Calculated properties

Crystal  Space group  Case  Method  Remark  Result
ferroelectric LiTaO3  -  palladium dopant on a tantalum site  DD-RSH-CAM  a further charge may be stable  lower limit of the stable charge states -5 e
subsurface F interstitial at the Al-terminated θ-CuAl2(001) surface  -  F in its lowest-energy position at 2.15–5 Å depth, 1.4 atoms nm⁻²  rev-vdW-DF2  -  vibrational wavenumber of F in the frozen host (lowest of its three modes) 135 cm-1; frequency ν of the second stiffest of the three localized F modes with the host held fixed 204 cm-1; F vib. freq. (fixed host, max. of 3 modes) 511 cm-1
reaction HF + SiH2(OH)(SiH3) → SiHF(OH)(SiH3) + H2 in aqueous solution  -  1 molar in pure water, molecules treated as undissociated, explicit solvent omitted  ωB97M-V/SMD//B3LYP-D4  checked against only a few measurements; the continuum hydrates HF too weakly  Gibbs free energy of reaction at 25 °C -113.0 kJ/mol; reaction electronic energy -110.6 kJ/mol
amorphous oxide of In and Ga in the atomic ratio 2:1  -  Ga atom (neighbours O at 1.85, 1.87 and 1.87 Å; H at 1.58 Å; nearest metal Ga at 2.88 Å; 1.58 Å from the defect) at interstitial H (charge -1; as H on metal; nearest metals Ga at 1.6 Å, In at 2.3 Å, In at 2.9 Å, In at 3.5 Å and In at 3.6 Å)  HSE06 ΔSCF on r²SCAN geometries  not checked against measurements; a learned potential made the glass; usually not the lowest form at this charge; includes a lasting rearrangement of the glass; without the cell's charged background, about 0.2 eV higher per unit of positive charge  Ga 2p core-level binding energy shift relative to the Ga average in the defect-free film -0.26 eV
(101)-oriented alpha-cristobalite SiO2 with 4.9 Q3 Si-OH surface sites per nm²  -  band of the O-H stretch of weakly hydrogen-bonded OH bonded to Si (the lower in wavenumber of 2 such; 2 modes per cell) at the reacting site after the step Zn-O-H* + HfCl4 → Zn-O-HfCl3* + HCl (earlier: ZnMe2 binds at O-H and loses Me as CH4, then H2O replaces the grafted group's Me with OH, releasing CH4), lateral cell size 1.6 nm²  r²SCAN+rVV10  not checked against measurements; the product may have lower forms  infrared intensity per cell for polarization perpendicular to the surface 130 km/mol
an extra Rh atom in amorphous Al3O3N  -  charge +2, mean over cells' lowest sites  DFT (r2SCAN)  a learned potential made the glass  QB(Rh) 0.55 e; net spin moment 1 μB
gaseous V(OiPr)  -  name: isopropoxovanadium  binary-encounter-Bethe (BEB) theory on G0W0 levels//ωB97X-D3(BJ)  not checked against measurements  total ionization cross section at an incident electron energy of 50 eV 15.0 Å²; total ionization cross section at an incident electron energy of 70 eV 15.8 Å²; total ionization cross section at an incident electron energy of 100 eV 15.5 Å²; total ionization cross section at an incident electron energy of 200 eV 12.5 Å²; total ionization cross section at an incident electron energy of 500 eV 7.50 Å²; total ionization cross section at an incident electron energy of 1000 eV 4.59 Å²
A-La2O3  -  zirconium-vacancy pair (Zr_La–V_O), charge +2, spin 1/2, on the O site with 4 La at a mean 2.39 Å, about C3v symmetry, nucleus: La with 6 O at 2.36 to 2.65 Å, with the most spin, mean of 3 alike  hybrid DFT (HSE06)  hardly checked against measurements for such a metal; the orbital term is left out, and may be large; the isotropic part lacks core polarization  principal ¹³⁹La hyperfine coupling of smallest magnitude 208 MHz; intermediate-magnitude principal value of the ¹³⁹La hyperfine tensor 209 MHz; principal ¹³⁹La hyperfine coupling of largest magnitude 285 MHz
beta-Ga2O3  C2/m  Ca on Ga's site next to a vacancy of Ga, on the Ga site with 4 O neighbours at a mean 1.84 Å and the Ga site with 6 O neighbours at a mean 2.00 Å, net spin 0 μB at charge -2 and 1 μB at charge -3, in a metastable form at charge -2  HISS  one charge is never the lowest (negative U); may be a broken-symmetry spin state; the pair isn't bound at some charges; an unsure charge correction; such values missed their lab check  Eem^vert (e⁻ capture, initial q = -2) 1.57 eV; E_opt (vertical), electron photoionization to the conduction band from charge -3 4.52 eV
amorphous oxide of In and Zn in the atomic ratio 1:3  -  O atom (bonded to 3 Zn; to 4 Zn without the defect; 2.17 Å from the defect) at an O vacancy (charge +2; the missing O was bonded to 4 Zn; nearest metals Zn at 1.9 Å, Zn at 2.1 Å, Zn at 2.4 Å, Zn at 2.9 Å and Zn at 2.9 Å)  DFT (r2SCAN)  not checked against measurements; a learned potential made the glass; without the cell's charged background, about 0.2 eV higher per unit of positive charge; with the core hole its sign may differ  initial-state O 1s core-level binding energy shift relative to the O average in the defect-free film 0.22 eV; O 1s binding energy shift in the initial-state approximation, relative to the same atom without the defect 0.35 eV
Re  P6_3/mmc  Be on Re's site at the I2 stacking fault on (0001)  DFT (r2SCAN)  -  beryllium Bader net charge at the nearest site to the fault plane 1.37 e; nearest-neighbour distance of Be at the site closest to the fault plane 2.707 Å; QTAIM charge of Be at a site remote from the fault 1.34 e; distance between Be and its closest neighboring atom, far from the fault 2.70 Å; defect relaxation volume away from the fault, in the bulk-like region -3.8 Å3
[Ni(C10H12N2O8)(OH)]3- (solvent: water)  -  octahedral, triplet, ligand bound by 2 amine N and 3 carboxyl O; ligand, in any protonation state: ethylenediaminetetraacetate  ωB97M-V/SMD//B3LYP-D4 with no outer waters  -  HOMO eigenvalue -8.276 eV; lowest unoccupied MO energy (orbital may be spatially diffuse) 0.988 eV; implicit-solvent free energy of solvation -1494.5 kJ/mol; electric dipole moment μ (centre-of-mass origin) 15.55 D
hexagonal GaN  -  fluorine-sulfur pair (F_N–S_N), charge +1, atom: F with 3 Ga at 1.92 to 2.41 Å, part of the defect  HSE06 ΔSCF on r²SCAN geometries  such values missed their lab check, which had only other elements  F 1s core-level shift with respect to F_N in the +2 charge state -1.45 eV
wurtzite AlN  P6_3mc  boron-yttrium pair (B_Al–Y_Al), charge +1, spin 1/2, about Cs symmetry, nucleus: Al with 4 N at 1.85 to 1.91 Å, 1.91 Å from the atom with the most spin, mean of 2 alike  hybrid DFT (HSE06)  the sign means little, as η is near 1  ²⁷Al nuclear quadrupole coupling constant (NQCC) 5.18 MHz; η_EFG 0.95
non-crystalline In–Ga–Zn oxide with [In]:[Ga]:[Zn] = 2:3:1  -  O atom (bonded to 2 In, 1 Ga and 1 Zn; 3.62 Å from the defect) at interstitial H (charge -1; as a hydroxyl; nearest metals Ga at 2.4 Å, Zn at 2.6 Å, In at 2.8 Å, Ga at 3.0 Å and Ga at 3.1 Å)  DFT (r2SCAN)  such values missed their lab check; a learned potential made the glass; metals trap two of the electrons, and in HSE06 such forms are almost never as stable as charge +1; includes a lasting rearrangement of the glass  ¹⁷O quadrupole coupling C_Q (eQV_zz/h) 3.48 MHz; quadrupolar asymmetry 0.82
amorphous oxide of In and Ga in the atomic ratio 3:1  -  In atom (bonded to 5 O; 2.76 Å from the defect) at interstitial H (charge -1; as H on metal; nearest metals In at 1.8 Å, In at 2.1 Å, In at 2.8 Å, In at 2.9 Å and In at 3.5 Å)  HSE06 on r²SCAN geometries  such values missed their lab check, which had only other elements; a learned potential made the glass; usually not the lowest form at this charge  quadrupole coupling constant C_Q of ¹¹⁵In -229 MHz
periclase (MgO)  -  boron-vacancy pair (B_Mg–V_Mg), charge -1, atom: O with 1 B at 1.46 Å and 4 Mg at 2.11 to 2.27 Å, 1.5 Å from the defect  r²SCAN ΔSCF  such values missed their lab check  change in oxygen 1s binding energy from its perfect-crystal value 1.24 eV; initial-state contribution to the O 1s core-level shift relative to the perfect crystal 1.16 eV; final-state contribution to the O 1s core-level shift relative to the perfect crystal 0.08 eV
WC  P-6m2  migration of the palladium interstitial  RPBE on r²SCAN geometries  not checked against measurements  barrier to migration parallel to the (001) plane 1.62 eV; upper-bound activation energy for migration in three dimensions 3.60 eV; formation energy of the highest transition state for Pd migration, referenced to bulk Pd 12.79 eV
interstitial H near the a-La2O3/a-SiO2 interface  -  interface 1, depth 3.1 Å into a-La2O3, CN(La) = 1 and CN(O) = 1 for charge +1, CN(La) = 3 for charge -1  HISS  one site in one model; a metastable level in HSE06; the H stays a proton, with its electrons on the stack's own atoms; the same calculation in HSE06 missed its lab check  Fermi level above the amorphous La2O3 VBM at which charge states +1 and 0 have equal formation energy 4.58 eV; Fermi level above the amorphous La2O3 VBM at which charge states 0 and -1 have equal formation energy 3.11 eV
amorphous Ga-Zn oxide (Ga:Zn = 1:1)  -  Ga atom (bonded to 5 O; 3.95 Å from the defect) at an O vacancy holding one H (charge +1; as H on metal; the missing O was bonded to 1 Ga and 3 Zn; nearest metals Zn at 1.9 Å, Zn at 1.9 Å, Ga at 2.0 Å, Zn at 2.4 Å and Zn at 3.7 Å)  HSE06 on r²SCAN geometries  such values missed their lab check; a learned potential made the glass  ⁷¹Ga QCC (C_Q) 21.4 MHz
the fourth transition state in the aqueous oxidation of the Ge-Si bond of Ge(SiH3)(OH)2-SiH3 (a cluster model of SiGe) by H2O2  -  6 further explicit waters, etchant at 1 mol/L, multistep oxidation; at this point: Ge-O forms, O-O breaks and 2 H transfers  ωB97M-V/SMD//B3LYP-D4  -  WBI of the Ge–Si bond to the leaving group 0.35; net atomic charge of the germanium centre from intrinsic atomic orbitals 0.58 e; IAO charge on the leaving Si 0.86 e; Wiberg index for the partially formed Ge-O bond 0.13
amorphous In-Ga-Zn oxide (In:Ga:Zn = 2:1:3)  -  O atom (bonded to 4 Zn; 3.44 Å from the defect) at interstitial H (charge +1; as a hydroxyl; nearest metals Zn at 2.4 Å, In at 2.7 Å, In at 2.7 Å, Zn at 2.9 Å and Zn at 3.0 Å)  HSE06 on r²SCAN geometries  such values missed their lab check; a learned potential made the glass  ¹⁷O quadrupole coupling C_Q (eQV_zz/h) -2.43 MHz
RuAl  Pm-3m  indium dopant on a ruthenium site  PBEsol on r²SCAN geometries  not checked against measurements  defect formation energy of dissolved In, chemical potentials fixed by bulk In and bulk Ru 1.07 eV
amorphous SiO2 on amorphous InGaZnO4 (model 2)  -  O atom (bonded to 2 Ga at 1.96 to 2.09 Å, 1 Zn at 1.98 Å and 1 In at 2.08 Å; 2.5 Å from the defect's centre; 3.4 Å into the amorphous InGaZnO4 from the interface) at an O vacancy with 2 N in place of 2 O beside it (charge 0; 2.6 Å into the amorphous InGaZnO4 from the interface) in a stack  r²SCAN ΔSCF on HSE06 geometries  atoms' shifts narrowly missed their lab check; one small model of the interface; includes a wider rearrangement of the stack; atoms move off their sites  O 1s core-level shift relative to the same atom in the defect-free structure 0.43 eV